Computed values

TaAs2 (space group P4/nmm) / PET-OMAD-S (machine-learned potential) / formation energy from the elements: -0.31 eV per atom
Au2Pt (space group I4/mmm) / PET-MAD-S 1.6 (machine-learned potential) / formation energy from the elements: 0.04 eV per atom
PtV5 (space group Cmmm) / HSE06 / formation energy from the elements: -0.33 eV per atom
CdCu2SiSe3Te (space group Cm) / PBEsol / formation energy from the elements: -0.29 eV per atom
ZnSr2O3 (space group Immm) / r2SCAN / formation energy from the elements: -2.35 eV per atom
Ga2AlBaSi (space group I4mm) / LDA / formation energy from the elements: -0.37 eV per atom
Ir3Rb2CsS6 (space group Cm) / MACE-MPA-0 (machine-learned potential) / formation energy from the elements: -0.62 eV per atom
Sc2AsPS8 (space group P1) / r²SCAN+D3(BJ) / formation energy from the elements: -1.08 eV per atom
PdGe (space group R-3m) / r2SCAN / formation energy from the elements: -0.21 eV per atom
YZnPS (space group R-3m) / LDA (remark: doubtful: it includes the strain energy of another functional's geometry) / formation energy from the elements: -1.22 eV per atom
ordered ZnS0.5Te0.5 (space group I-42d) / MACE-MPA-0 (machine-learned potential) / formation energy from the elements: -0.62 eV per atom
Ga2PdLaSi (space group Imm2) / r²SCAN+SOC / formation energy from the elements: -0.78 eV per atom
AgSbS (space group Pnma) / LAK (remark: doubtful: it includes the strain energy of another functional's geometry) / formation energy from the elements: -0.23 eV per atom
BiCoMgK3O6 (space group C2) / TM (remark: doubtful: it includes the strain energy of another functional's geometry) / formation energy from the elements: -1.52 eV per atom
Al3AgAs2Se2 (space group P-4m2) / r²SCAN+SOC / formation energy from the elements: -0.67 eV per atom
Au3RhTa4 (space group I4/mmm) / rev-vdW-DF2 (remark: doubtful: it includes the strain energy of another functional's geometry) / formation energy from the elements: -0.21 eV per atom
ordered Ba0.5Sr0.5Al2 (space group Imm2) / LDA (remark: doubtful: it includes the strain energy of another functional's geometry) / formation energy from the elements: -0.29 eV per atom
Al2BP2As (space group I-4m2) / LDA (remark: doubtful: it includes the strain energy of another functional's geometry) / formation energy from the elements: -0.25 eV per atom
MgHg2PbS4 (space group I-4) / PBEsol / formation energy from the elements: -0.51 eV per atom
ordered Cd0.8Hg0.2S0.6Te0.4 (space group R3m) / PET-OMat-S (machine-learned potential) / formation energy from the elements: -0.43 eV per atom
Cd2HgZnS4 (space group R3m) / PET-MAD-S 1.6 (machine-learned potential) / formation energy from the elements: -0.70 eV per atom
ordered Hf0.5Zr0.5Zn (space group Fm-3m) / HSE06 / formation energy from the elements: -0.24 eV per atom
ordered Cs0.75Rb1.25S (space group Pm) / r2SCAN / formation energy from the elements: -1.21 eV per atom
ZrSi3C4 (space group Amm2) / r2SCAN / formation energy from the elements: -0.12 eV per atom
PtLaSiN (space group P4/nmm) / r²SCAN-L / formation energy from the elements: -1.27 eV per atom
CaBaPH (space group P63mc) / LDA+SOC (remark: doubtful: it includes the strain energy of another functional's geometry) / formation energy from the elements: -0.95 eV per atom
ZnWO4 (space group I41/a) / r²SCAN+rVV10 (remark: doubtful: it relaxed to a cell whose proportions differ from the given one's by over 8%) / formation energy from the elements: -2.06 eV per atom [experiment: ZnWO4 (monoclinic, P2/c): formation enthalpy = -1273.8 kJ/mol (298 K)]
PbSnZnBeSb4 (space group I-4) / PET-OMat-S (machine-learned potential) / formation energy from the elements: 0.03 eV per atom
ScZr2N3 (space group P-3m1) / vdW-DF3-opt2 / formation energy from the elements: -2.08 eV per atom
In2Rh (space group Fm-3m) / PBEsol / formation energy from the elements: -0.29 eV per atom
ordered Cs1.5K0.5AgP (space group Pm) / vdW-DF / formation energy from the elements: -0.51 eV per atom
Sc2AsS (space group P63/mmc) / AM05 (remark: doubtful: it includes the strain energy of another functional's geometry) / formation energy from the elements: -1.70 eV per atom